Simulation summary

rhombohedral calcium lanthanum bismuth oxide Ca₂LaBiO₆ in R-3 was studied in r2SCAN, where its shear modulus (Hill average) equals 57.21 GPa, its Young's modulus (Hill average) equals 147.0 GPa, its elastic constant C11 equals 214.8 GPa, its elastic constant C12 equals 96.37 GPa and its elastic constant C13 equals 66.17 GPa.
LuTiZr6 in P-6m2 was studied in MACE-MPA-0 (machine-learned potential), where its shear modulus (Hill average) equals 36.64 GPa, its Young's modulus (Hill average) equals 96.28 GPa, its elastic constant C11 equals 129.6 GPa, its elastic constant C12 equals 63.62 GPa, its elastic constant C13 equals 58.67 GPa and its elastic constant C33 equals 156.7 GPa.
Within Stillinger-Weber (force field), Zn2Hg2SSe3 in P3m1 is found to have a shear modulus (Hill average) of 25.30 GPa, a Young's modulus (Hill average) of 67.11 GPa, an elastic constant C11 of 105.0 GPa, an elastic constant C12 of 49.68 GPa, an elastic constant C13 of 43.01 GPa and an elastic constant C33 of 99.27 GPa.
Within PET-OMAD-S (machine-learned potential), IrCu5Al in R3m is found to have a shear modulus (Hill average) of 64.51 GPa, a Young's modulus (Hill average) of 171.2 GPa, an elastic constant C11 of 274.2 GPa, an elastic constant C12 of 128.0 GPa, an elastic constant C13 of 101.8 GPa and an elastic constant C33 of 276.1 GPa.
Within PET-OMat-S (machine-learned potential), rhombohedral magnesium sulfide MgS in R3m is found to have a shear modulus (Hill average) of 19.02 GPa, a Young's modulus (Hill average) of 51.18 GPa, an elastic constant C11 of 82.80 GPa, an elastic constant C12 of 45.30 GPa, an elastic constant C13 of 39.37 GPa and an elastic constant C33 of 83.85 GPa.
Within Stillinger-Weber (force field), Cd4HgZnS6 in P3m1 (on the lattice of Cd4HgZnSe6) is found to have a shear modulus (Hill average) of 33.25 GPa, a Young's modulus (Hill average) of 80.66 GPa, an elastic constant C11 of 95.60 GPa, an elastic constant C12 of 26.05 GPa, an elastic constant C13 of 20.72 GPa and an elastic constant C33 of 95.59 GPa.
In the lab, LiH (Fm-3m) shows a shear modulus of 35.6 GPa (polycrystal, 298 K, 7Li isotope, ultrasound), a Young's modulus of 79.3 GPa (polycrystal, 298 K, 7Li isotope, Voigt average of single-crystal constants, ultrasound), a C11 of 67.5 GPa (NaCl type, single crystal, 298 K, 7Li isotope, ultrasonic), a C12 of 14.93 GPa (single crystal, 298 K, 7Li isotope, adiabatic) and a C44 of 46.37 GPa (single crystal, 298 K, 7Li isotope, adiabatic). rock-salt LiH was studied in LDA, where its shear modulus (Hill average) equals 49.11 GPa, its Young's modulus (Hill average) equals 105.0 GPa, its elastic constant C11 equals 101.4 GPa, its elastic constant C12 equals 10.22 GPa and its elastic constant C44 equals 51.60 GPa.
tetragonal cadmium beryllium sulfide Cd₄BeS₅ in I-4m2 was studied in PET-MAD-S 1.6+D3(BJ) (machine-learned potential), where its shear modulus (Hill average) equals 20.60 GPa, its Young's modulus (Hill average) equals 56.10 GPa, its elastic constant C11 equals 97.82 GPa, its elastic constant C12 equals 37.91 GPa, its elastic constant C13 equals 60.80 GPa and its elastic constant C33 equals 99.52 GPa.
trigonal LaHfSbO₆ in P312 was studied in SevenNet-0 (machine-learned potential), where its shear modulus (Hill average) equals 50.78 GPa, its Young's modulus (Hill average) equals 134.3 GPa, its elastic constant C11 equals 231.8 GPa, its elastic constant C12 equals 117.0 GPa, its elastic constant C13 equals 86.52 GPa and its elastic constant C33 equals 141.2 GPa.
hexagonal YScCSe in P6₃mc was studied in r2SCAN, where its shear modulus (Hill average) equals 75.55 GPa, its Young's modulus (Hill average) equals 185.1 GPa, its elastic constant C11 equals 205.2 GPa, its elastic constant C12 equals 70.26 GPa, its elastic constant C13 equals 55.68 GPa and its elastic constant C33 equals 234.9 GPa.
hexagonal ordered Ge₁.₅Si₁.₅N₄ in P-6 was studied in r2SCAN, where its shear modulus (Hill average) equals 107.2 GPa, its Young's modulus (Hill average) equals 276.9 GPa, its elastic constant C11 equals 367.4 GPa, its elastic constant C12 equals 177.9 GPa and its elastic constant C13 equals 102.4 GPa.
Within MACE-MPA-0 (machine-learned potential), tetragonal yttrium manganese nickel arsenide Y₂MnNi₄As₃ in P-4m2 is found to have a shear modulus (Hill average) of 46.60 GPa, a Young's modulus (Hill average) of 123.3 GPa, an elastic constant C11 of 187.9 GPa, an elastic constant C12 of 61.15 GPa, an elastic constant C13 of 97.90 GPa and an elastic constant C33 of 157.1 GPa.
hexagonal Ca-Au-Bi compound CaAuBi in P6₃/mmc was studied in PBEsol, where its shear modulus (Hill average) equals 18.81 GPa, its Young's modulus (Hill average) equals 50.32 GPa, its elastic constant C11 equals 117.5 GPa, its elastic constant C12 equals 87.27 GPa, its elastic constant C13 equals 21.64 GPa and its elastic constant C33 equals 49.50 GPa.
Within PET-OMat-S (machine-learned potential), CaSrZn2Sn2 in P-3m1 is found to have a shear modulus (Hill average) of 29.42 GPa, a Young's modulus (Hill average) of 70.54 GPa, an elastic constant C11 of 104.8 GPa, an elastic constant C12 of 25.93 GPa, an elastic constant C13 of 21.75 GPa and an elastic constant C33 of 40.52 GPa.
Within PET-OMAD-S+D3(BJ) (machine-learned potential), rhombohedral scandium indium selenide ScInSe₃ in R3m (in the YInSe₃ lattice) is found to have a shear modulus (Hill average) of 14.76 GPa, a Young's modulus (Hill average) of 36.17 GPa, an elastic constant C11 of 64.64 GPa, an elastic constant C12 of 20.83 GPa, an elastic constant C13 of 8.58 GPa and an elastic constant C33 of 22.69 GPa.
Within PET-OMAD-S (machine-learned potential), triclinic Cd₂Be₄Se₃S₃ in P1 is found to have a shear modulus (Hill average) of 37.01 GPa, a Young's modulus (Hill average) of 94.70 GPa, a Poisson's ratio (Hill average) of 0.280, a longitudinal speed of sound in a polycrystal of 5.207 km/s, a transverse speed of sound in a polycrystal of 2.880 km/s and an elastic Debye temperature of 361.7 K.
Cs2NiTeO6 in P-3m1 (on the lattice of Cs2PdTeO6) was studied in PET-OMAD-S (machine-learned potential), where its shear modulus (Hill average) equals 17.67 GPa, its Young's modulus (Hill average) equals 44.08 GPa, its elastic constant C11 equals 36.96 GPa, its elastic constant C12 equals 15.77 GPa, its elastic constant C13 equals 0.62 GPa and its elastic constant C33 equals 204.5 GPa.
tetragonal Hf-Cd-Ga compound HfCdGa₂ in P4/mmm (in the HfZnGa₂ lattice) was studied in MACE-MPA-0 (machine-learned potential), where its shear modulus (Hill average) equals 81.88 GPa, its Young's modulus (Hill average) equals 215.2 GPa, its elastic constant C11 equals 277.5 GPa, its elastic constant C12 equals 166.3 GPa, its elastic constant C13 equals 145.7 GPa and its elastic constant C33 equals 270.3 GPa.
triclinic yttrium aluminum indium oxide Y₄AlIn₃O₁₂ in P-1 was studied in MACE-MPA-0 (machine-learned potential), where its shear modulus (Hill average) equals 66.92 GPa, its Young's modulus (Hill average) equals 175.9 GPa, its Poisson's ratio (Hill average) equals 0.314, its longitudinal speed of sound in a polycrystal equals 6.418 km/s, its transverse speed of sound in a polycrystal equals 3.340 km/s and its elastic Debye temperature equals 476.7 K.
orthorhombic ordered GaAs₀.₅P₀.₅ in Pmc2₁ was studied in r2SCAN, where its shear modulus (Hill average) equals 51.95 GPa, its Young's modulus (Hill average) equals 128.0 GPa, its Poisson's ratio (Hill average) equals 0.232, its Vickers hardness (empirical estimate) equals 7.844 GPa and its longitudinal speed of sound in a polycrystal equals 5.600 km/s.
Within LDA+U, trigonal RbNiO₆I in P312 is found to have a shear modulus (Hill average) of 29.55 GPa, a Young's modulus (Hill average) of 77.48 GPa, an elastic constant C11 of 163.1 GPa, an elastic constant C12 of 79.00 GPa and an elastic constant C13 of 32.02 GPa.
monoclinic platinum palladium nickel silicide Pt₂PdNiSi₄ in Pm was studied in MACE-MPA-0 (machine-learned potential), where its shear modulus (Hill average) equals 70.97 GPa, its Young's modulus (Hill average) equals 187.1 GPa, its Poisson's ratio (Hill average) equals 0.318, its longitudinal speed of sound in a polycrystal equals 5.250 km/s, its transverse speed of sound in a polycrystal equals 2.712 km/s and its elastic Debye temperature equals 371.9 K.
Within Stillinger-Weber (force field), rhombohedral Zn₂Hg₂STe₃ in R3m is found to have a shear modulus (Hill average) of 18.14 GPa, a Young's modulus (Hill average) of 48.70 GPa, an elastic constant C11 of 74.44 GPa, an elastic constant C12 of 38.49 GPa, an elastic constant C13 of 38.18 GPa and an elastic constant C33 of 84.80 GPa.
Within PET-OMAD-S (machine-learned potential), hexagonal tantalum gallium carbide Ta₃GaC₂ in P6₃/mmc is found to have a shear modulus (Hill average) of 111.9 GPa, a Young's modulus (Hill average) of 285.6 GPa, an elastic constant C11 of 335.7 GPa, an elastic constant C12 of 120.7 GPa, an elastic constant C13 of 171.1 GPa and an elastic constant C33 of 319.1 GPa.